DFT results

1. (21-34) TB in hcp-Zr: DFT (r2SCAN) (remark: may depend on the cell's size) shortest Zr-Zr contact 2.88 Å